Simulation summary

bare hexagonal La2O3(0001), O atom (bonded to H and C, and to La of the surface; donating an H bond to O) of intact adsorbed iPrOH, coverage 0.83 per nm²
functional: r2SCAN ΔSCF on r2SCAN+rVV10 geometries
remark: its lab check passed, but had no case like this; a little less sure, as it converged slowly
O 1s core ionization energy (relative to the vacuum level of the surface with no adsorbate, calibrated using one experimental peak): 536.69 eV

amorphous 5:1:6 indium-gallium-zinc oxide, Zn atom (bonded to 4 O; 3.58 Å from the defect) at interstitial H (charge +1; as a hydroxyl; nearest metals Zn at 2.4 Å, Ga at 2.5 Å, In at 2.7 Å, In at 2.7 Å and In at 3.0 Å)
functional: LAK on r2SCAN geometries
remark: such values missed their lab check; a learned potential made the glass; includes a lasting rearrangement of the glass
⁶⁷Zn quadrupolar coupling constant C_Q: 10.8 MHz

H-covered Si(111) with one adatom bound to each topmost Si, etch step (*Si)3Si• + IF5(g) → (*Si)3SiF + IF4(g) (the dangling bond taking F from IF5), in-plane cell area of 1.15 nm²
functional: r2SCAN+rVV10
remark: not checked against measurements; a state is metallic, and so sensitive to the k-mesh
reaction energy from separated reactants to adsorbed products: -2.27 eV
desorption energy of the gas-phase product: 0.58 eV

gaseous SnCl(NMe2)2, name: chlorobis(dimethylamido)tin
functional: ωB97M-V//ωB97X-D3(BJ)
remark: spin-contaminated
Sn 5p character of the vertically ionized orbital: 15 %

Ge–O bond cleavage of the Ge(GeH3)(OH)2–OGeH3 cluster (native GeOx model) by HF in water, 3 additional explicit water molecules, 1 M etchant, associative mechanism
functional: PBE0-D3(BJ)/SMD//B3LYP-D4
remark: this method missed its lab check
ΔG(separated reactants → reactant complex) at 25 °C: 15.2 kJ mol⁻¹
Gibbs energy of activation Δ‡G for TS1 measured from the isolated reactants (formation of the Ge-F bond, 25 °C): 60.2 kJ mol⁻¹
Gibbs energy change from the separated reactants to the first intermediate (adduct) at 25 °C: 25.1 kJ mol⁻¹
second-intermediate free energy referenced to the free reactants (adduct, 25 °C): 51.5 kJ mol⁻¹
Gibbs free energy of the third intermediate (adduct) relative to the separated reactants at 25 °C: 25.2 kJ mol⁻¹
TS4 Gibbs energy ΔG referenced to the separate reactants at 25 °C (Ge–O bond rupture): 26.5 kJ mol⁻¹

orthorhombic PbZrO3, ruthenium interstitial defect
functional: r²SCAN
remark: a lower state may be missing; the spin is unsure
number of unpaired electrons (q = +5): 3
number of unpaired electrons (q = +2): 0.0
number of unpaired electrons (q = +1): 1
number of unpaired electrons (q = 0): 0.0
number of unpaired electrons (q = -2): 0.0
number of unpaired electrons (q = -4): 0.0

t-Hf0.5Zr0.5O2 (101) slab in vacuum (P42/nmc, 6 cation layers), indexed on a 3.6 × 3.6 × 5.2 Å cell, Hf and Zr in alternate planes, with 2 H2O taken up on each face, doped with 1 Ti for Hf per 45 Å² cell, dopants in the second cation layer at the face with the higher vacuum level before doping
functional: r2SCAN on r2SCAN+rVV10 geometries
remark: not checked against measurements; sensitive to the arrangement of H
change in the vacuum-level step ΔE_vac due to doping (high-E_vac minus low-E_vac surface, labeled before doping): -0.03 eV

tetragonal MgZnSe2 (P-4m2), tantalum interstitial defect, atomically ordered alloy
functional: HSE06
remark: a lower state may be missing; spin-orbit coupling matters here, and is left out; less sure for a partly filled d or f shell; the host's gap may be too narrow; this method missed its lab check
(3+/2+) level relative to the valence band maximum: 0.60 eV
(3+/2+) level's depth below the conduction band minimum: 2.34 eV
(2+/+) level relative to the valence band maximum: 2.16 eV
(2+/+) level's depth below the conduction band minimum: 0.78 eV
(+/0) level relative to the valence band maximum: 2.76 eV
(+/0) level's depth below the conduction band minimum: 0.18 eV

the gas-phase protolysis MgCp2 + HCOOH → Mg(HCOO)Cp + CpH
functional: ωB97X-D3(BJ)
r(Mg–C) of the reacting bond in the first reactant: 2.32 angstrom
MBO of the reacting Mg–C bond in reactant 1: 1.33
Hirshfeld charge of Mg in the first reactant: 0.49 e
length of the reacting H–O bond in the second reactant: 0.97 angstrom
MBO of the reacting H–O bond in reactant 2: 0.95

wurtzite-type GaN with strontium substituted on 12.5% and tin on 12.5% of the cation sites, zero external stress, single Ga36Sr6Sn6N48 SQS cell, concerted ferroelectric switching via layered hexagonal geometry
functional: PBEsol
remark: not checked against measurements
polarisation switching barrier: 357.9 meV per formula unit
ΔE(reversed − initial), same dopant site occupancy: -5.1 meV per formula unit
ferroelectric polarization P_s along c, half of the total reversal 2P_s: 120.4 μC/cm²

O_i near the Al2O3/Al0.25Ga0.75N(0001) interface, 4.8 Å into the Al0.25Ga0.75N from interface 1, the Ga face, (0001), of Al0.25Ga0.75N against Al2O3, bonded to 2 Al + 2 Ga at charge +2, bonded to 3 Al at charge -2, Fermi level at the VBM of Al0.25Ga0.75N, against O2 molecules
functional: HISS
remark: one site in one model; includes a wider rearrangement of the stack; the defect moves or rebonds away from this site; not checked against measurements
formation energy for a defect charge of +2: -2.49 eV
formation energy for a defect charge of +1: -0.68 eV
formation energy for a defect charge of 0: 0.71 eV
formation energy for a defect charge of -1: 4.91 eV
formation energy for a defect charge of -2: 7.89 eV

pristine Cu(111), ordered monolayer of the alcohol C10H5F17O (R-OH → RO* + ½ H2, R = 1H,1H,2H,2H-perfluorodecyl), coverage 3.04 molecules nm⁻², 1 per surface cell
functional: r2SCAN+rVV10 on rev-vdW-DF2 geometries
remark: not checked against measurements
reaction energy per molecule relative to the uncoated surface and gas-phase molecules (negative = favorable): -1.28 eV
work function of the surface without the monolayer: 4.94 eV